| compound | system | method | E$_{mix}$ (reference: Sb$_2$S$_3$ and Sb$_2$Se$_3$ sheets of the same type) [meV/atom] |
|---|---|---|---|
| ordered Sb$_2$Se$_{2.5}$S$_{0.5}$ | sheet | PBE | -1.692 |